Crystal  Case  Functional  Remark  ν$_{min}$(S) (lowest of 3 modes, fixed host) [cm^-1]  Middle of three vibrational eigenfrequencies with only the S atom free to move [cm^-1]  Highest of the three S normal-mode frequencies in a rigid host [cm^-1]
S absorbed interstitially just beneath the NiSi(111) surface with Ni/Si termination  axes b < a < c, 1.3 S atoms/nm², most stable site up to 2.15 Å deep  rev-vdW-DF2  a whole plane shifted sideways, so it may depend on the slab's size; metastable, as a structure with a displaced host atom lies over 1 eV lower  298  354  429